Compound, Symmetry, Theory, Remark, "Hole mass in HSE06, in the heaviest direction [mₑ]"
BeCaPH, "P4/nmm, tetragonal", HSE06 hybrid DFT, or more, 50
CaBePF, P4/nmm, HSE06 hybrid DFT, or more, 50
MgSrSbBr, "R-3m, rhombohedral", HSE06 hybrid DFT, or more, 50
ZnInGaP4H4, P-421m, HSE06 hybrid DFT, or more, 50